Computed values

| Compound | Space group | Case | Method | Remark | Quadrupole coupling eQVzz/h of ⁹³Nb [MHz] |
|---|---|---|---|---|---|
| monoclinic zirconia | No. 14 | substitutional magnesium impurity at the zirconium site neighboring a substitutional niobium impurity at the zirconium site, charge -2, spin 1/2, about C1 symmetry, nucleus: Nb with 7 O at 1.99 to 2.28 Å, part of the defect and with the most spin | PBEsol on HSE06 geometries | not checked against measurements | 104 |